Calculated properties

Compound & Space group & System & Method & Remark & Result \\
\hline
PtZn2Ge & P6_3/mmc, no. 194 & - & LDA & doubtful: it includes the strain energy of another functional's geometry & E_f -0.25 eV/atom \\
PdNiIn2Bi & P3m1, no. 156 & biaxially strained by +2.25% in the (10-10) plane & GGA-PBEsol & - & near-Fermi-level density of states (DOS, window half-width ≈ 0.2 eV) 0.476 states/eV per atom; average in-plane stress (tensile positive) 1.955 GPa \\
CoPdAs & P4/nmm, no. 129 & - & r2SCAN+rVV10 & doubtful: it includes the strain energy of another functional's geometry & E_f -0.31 eV/atom \\
Y4Ag3Zn & P4/mmm, no. 123 & biaxially strained by +1% in the (001) plane & PET-MAD-S 1.6 (machine-learned potential) & - & strain energy Es 1.393 meV/atom; average in-plane stress (tensile positive) 0.938 GPa \\
Mg3Pt3Zn2 & Immm, no. 71 & biaxially strained by +0.5% in the (001) plane & SevenNet-0 (machine-learned potential) & - & average volume per atom 15.6 Å^3/atom \\
Y4RuNi3 & I4/mmm, no. 139 & ordered, space group I4/mmm, 50% unlike pairs & SevenNet-l3i5 (machine-learned potential) & - & polycrystalline shear modulus in the Voigt-Reuss-Hill approximation 24.00 GPa; Hill-averaged Young's modulus 65.92 GPa; highest phonon frequency at q = 0 for the cell used in the calculation 197.6 cm^-1; total energy with respect to the P4/mmm-ordered phase 2.960 meV/atom; Voigt-Reuss-Hill Poisson ratio ν_VRH 0.373; longitudinal sound velocity vl (polycrystalline) 4.220 km/s \\
NdIrSb & I4_1md, no. 109 & - & GGA-PBEsol & - & E_f -0.73 eV/atom \\
TiTaIrRu5 & Pmm2, no. 25 & - & GGA-PBEsol & - & near-Fermi-level density of states (DOS, window half-width ≈ 0.2 eV) 1.136 states/eV per atom; polycrystalline shear modulus in the Voigt-Reuss-Hill approximation 136.8 GPa; Hill-averaged Young's modulus 355.7 GPa; Voigt-Reuss-Hill Poisson ratio ν_VRH 0.300; longitudinal sound velocity vl (polycrystalline) 5.931 km/s; polycrystalline transverse sound velocity 3.168 km/s \\
Li2MnTeO6 & R3, no. 146 & 120° magnetic spiral & PBEsol+U & - & magnetic moment 0.00 μB per atom \\
ScAuGa & P-6m2 & - & r²SCAN & - & near-Fermi-level density of states (DOS, window half-width ≈ 0.2 eV) 0.515 states/eV per atom; avg. Fermi velocity vF 5.214 10⁵ m/s \\
Ca2Cu2BiSb & P-4m2 & - & HSE06 & - & average volume per atom 24.0 Å^3/atom \\
MgZrCo2 & Fm-3m & +4.5% biaxial strain in the (110) plane & optB88-vdW & - & theoretical electronic band gap 0.00 eV \\
YScCO & R-3m & - & r²SCAN & - & conduction-band effective mass 0.49 m_e \\
BaSn2Te3 & P-3m1, no. 164 & ordered, space group P3m1, 17% unlike pairs & HSE06 & - & volumetric mass density 5.844 g/cm3; ⟨dNN⟩ 3.280 Å; unit-cell parameter a 4.652 Å; c lattice constant 22.97 Å \\
CdAl4Sb4Se & R3m & - & SevenNet-0 (machine-learned potential) & - & E_f -0.29 eV/atom \\
TaTiVSnS8 & P2/m, no. 10 & - & PBEsol+DMFT & - & maximum dynamically screened moment of a d shell in the paramagnetic state 1.748 Bohr magnetons; largest instantaneous d-electron local moment 2.291 Bohr magnetons; quasiparticle mass enhancement factor m*/mb 3.141 \\
Sn4SO7 & R3, no. 146 & - & vdW-DF2 & - & average volume per atom 14.0 Å^3/atom \\
Al5Ga3N8 & C222, no. 21 & uniaxial strain ∥ [100]: -0.75% & r²SCAN & - & strain energy Es 0.839 meV/atom; uniaxial tensile stress (negative in compression) -3.909 GPa \\
HfZrSTeSe2 & Pm, no. 6 & biaxially strained by -1.5% in the (100) plane & r2SCAN+D3(BJ) & - & unit-cell parameter a 6.404 Å; b-axis lattice constant 3.729 Å; c lattice constant 6.463 Å; volumetric mass density 6.320 g/cm3; ⟨dNN⟩ 2.625 Å; smallest first-neighbour distance of tellurium 2.877 Å \\
Hf2FeIr3 & Cmmm, no. 65 & - & r2SCAN+rVV10 & - & magnetic moment 0.49 μB per atom \\
MgIn7La4Pt2Li2 & P1, no. 1 & biaxially strained by -1% in the (001) plane & r²SCAN & - & near-Fermi-level density of states (DOS, window half-width ≈ 0.4 eV) 0.588 states/eV per atom; strain energy Es 1.550 meV/atom; average in-plane stress (tensile positive) -1.059 GPa \\
Sr2Ni4Mg3Zn3 & Cmmm, no. 65 & - & AM05 & - & average volume per atom 17.9 Å^3/atom \\
TiVS2 & P-3m1, no. 164 & - & r²SCAN & - & near-Fermi-level density of states (DOS, window half-width ≈ 0.4 eV) 0.708 states/eV per atom; total energy with respect to the P-31m-ordered phase -0.036 meV/atom \\
MgFe2B2 & I4/mmm, no. 139 & - & GGA-PBEsol & not the ground state & C13 130.1 GPa; C33 367.3 GPa; C44 116.0 GPa; max. atomic spin moment ms 1.227 Bohr magnetons; Voigt-Reuss-Hill Poisson ratio ν_VRH 0.313 \\
Ba2LaNbO6 & C2/m, no. 12 & - & DD-r2SCANH & - & theoretical Eg (direct) 5.401 eV \\
Mg5TeSe4 & Immm, no. 71 & biaxially strained by -1% in the (100) plane & mTASK & - & theoretical electronic band gap 3.27 eV \\
In2Al3As3Sb2 & Imm2, no. 44 & - & AM05 & - & directionally averaged hole effective mass (harmonic mean) 0.121 m_e \\
Pd5Cu4 & I4/mmm, no. 139 & biaxially strained by -2% in the (100) plane & r²SCAN & - & c lattice constant 3.626 Å; volumetric mass density 10.92 g/cm3; ⟨dNN⟩ 2.601 Å; smallest first-neighbour distance of palladium 2.598 Å; longest Pd–neighbour distance in the first coordination sphere 2.905 Å; out-of-plane strain ε⊥ for the (100) orientation 2.401 % \\
Nb4TaC4 & I4/m, no. 87 & - & r2SCAN-L & doubtful: it includes the strain energy of another functional's geometry & E_f -0.67 eV/atom \\
MgCu4Sn-type MgYNi4 & - & uniaxial strain ∥ [110]: -1% & r²SCAN & - & volumetric mass density 6.940 g/cm3; ⟨dNN⟩ 2.563 Å; smallest first-neighbour distance of magnesium 2.851 Å; longest Mg–neighbour distance in the first coordination sphere 3.007 Å; average transverse strain 0.299 % \\
Mg4BC & P-3m1, no. 164 & ordered, space group P-3m1, 100% unlike pairs & HSE06 & - & theoretical electronic band gap 0.00 eV \\
InSnGaF6 & P3 & - & Hartree-Fock & - & theoretical Eg (direct) 10.02 eV \\